Computed values

Cu6 cluster on defective freestanding 1L-MoS₂, with 1 of every 16 top-face S atoms missing, unreacted with the surface by HSE06+D3(BJ)//r²SCAN+rVV10 (remark: the same calculation in r2SCAN+rVV10 missed its lab check; the flat form isn't level) → energy of the heaped or upright form less the flat-lying form -1.31 eV